Calculated properties

Crystal & Space group & Case & Functional & Remark & Result \\
\hline
SrMg2InGe & I4mm & - & r2SCAN+SOC & - & density of states within about 0.4 eV of the Fermi energy 0.253 states/eV per atom \\
Np2NSb & R-3m & - & MACE-MPA-0 (machine-learned potential) & - & Hill shear modulus 25.02 GPa; Young's modulus (Voigt–Reuss–Hill average) 68.32 GPa; elastic constant C11 105.1 GPa; elastic constant C12 53.27 GPa; elastic constant C13 96.64 GPa; elastic constant C33 162.1 GPa \\
CoMn5 & Cmmm & (100)-oriented surface, film 7.0 angstroms in thickness & LDA & doubtful & calculated electronic band gap 0.00 eV \\
NbTi3S8 & P-3m1 & - & optPBE-vdW & - & calculated electronic band gap 0.00 eV \\
Sn2Ti2Sc2N & I4/mmm & (001)-oriented surface, film 14.7 angstroms in thickness & r2SCAN+rVV10 & - & vacuum work function 3.62 eV \\
AlZnTi3 & C2/c & aluminum-site mercury (Hg_Al), site fraction 1/6 & LDA & - & density of states within about 0.4 eV of the Fermi energy 0.980 states/eV per atom \\
Sn4Ni2Pd & C2/m & (110)-oriented surface, film 7.8 angstroms in thickness & HSE & doubtful: it includes the strain energy of another functional's geometry & γ_surf 1.11 J/m² \\
InLaMgSr & F-43m & neutral lanthanum-on-magnesium antisite (La_Mg), vs. pure elements, 32 atoms/cell & GGA-PBEsol & - & E_form 0.79 eV \\